- BaSr2(AsO4)2 (space group R-3m): r²SCAN ΔHf -2.51 eV per atom
- Li2Hf3Te7 (space group R3): r²SCAN B0 26 GPa
- La3MoO6 (space group R-3): r²SCAN+U+rVV10 density ρ 6.19 g/cm³, E_hull (compound itself excluded from the hull) 63 meV atom⁻¹
- SrTi2RuSb (space group P4/nmm): r²SCAN B0 64 GPa
- Cu16Mg7PtSi8Se24S8 (space group Cm): r²SCANh calculated band gap with SOC 0.81 eV, E_hull (compound itself excluded from the hull) 30 meV atom⁻¹
- Hg2CuTi-type Mn2NiAl: r²SCAN density ρ 6.31 g/cm³, E_hull (compound itself excluded from the hull) 32 meV atom⁻¹, atomisation energy per atom 3.99 eV per atom, electronic DOS g(EF) 0.49 per eV per atom
- Li2PbGeS4 (space group I-42m): r²SCAN ΔHf -0.95 eV per atom
- Zr3PbC2 MAX phase: r²SCAN Wulff-averaged surface energy 1.77 J m-2, fractional area of the dominant set of symmetry-equivalent faces on the Wulff polyhedron 38 %, flatness of the equilibrium crystal shape 1.03, elongation of the Wulff shape 1, sphericity of the Wulff shape 0.93, formation energy of a 5 nm nanoparticle -0.656 eV per atom
- LiGeO2F (space group Pnma): r²SCAN+rVV10 B0 161 GPa
- Lu2Hf3N6 (space group C2/m): r²SCAN net magnetic moment μ 0.00 μB/atom
- Ni18ZnGa11Al6 (space group P-62m): r²SCAN net magnetic moment μ 0.00 μB/atom
- ScRe4Si2 (space group P42/mnm): GGA-PBEsol ΔHf -0.46 eV per atom